Formula & System & Method & Remark & Thermodynamic threshold energy at 0 K [eV] \\
\hline
gas-phase dissociative ionization e⁻ + ZnH(SiMe3) → ZnH + SiMe3⁺ + 2 e⁻ & - & ωB97M-V//ωB97X-D3(BJ) & not checked against measurements & 8.98 \\
the gas-phase dissociative ionization e⁻ + C2F3Cl → CFCl + CF2⁺ + 2 e⁻ & parent molecule: chlorotrifluoroethylene & PBE0-D3(BJ)//ωB97X-D3(BJ) & - & 14.98 \\
the gas-phase dissociative ionization e⁻ + AlMe2(GeH3) → AlMe2⁺ + GeH3 + 2 e⁻ & - & PBE0-D3(BJ)//ωB97X-D3(BJ) & not checked against measurements & 9.11 \\
the gas-phase dissociative electron attachment e⁻ + HfCl3(OMe) → HfCl2(OMe) + Cl⁻ & - & r2SCAN-D4//ωB97X-D3(BJ) & not checked against measurements & 1.72 \\
gas-phase dissociative ionization e⁻ + Ir(MeCp)(C2H4) → Ir(MeCp)⁺ + C2H4 + 2 e⁻ & - & B2GP-PLYP-D3(BJ)//ωB97X-D3(BJ) & not checked against measurements & 9.38 \\
gas-phase dissociative electron attachment e⁻ + ZnCl2(NMe3) → ZnCl(NMe3) + Cl⁻ & - & PBE0-D3(BJ)//ωB97X-D3(BJ) & not checked against measurements & 1.09 \\
the gas-phase dissociative electron attachment e⁻ + SI2 → SI + I⁻ & - & CCSD(T)//ωB97X-D3(BJ) & not checked against measurements & -1.41 \\
Cl⁺ fragment ion production via e⁻ + LaCl3(C2H4) → LaCl2(C2H4) + Cl⁺ + 2e⁻ in the gas phase & - & ωB97M-V//ωB97X-D3(BJ) & not checked against measurements & 17.81 \\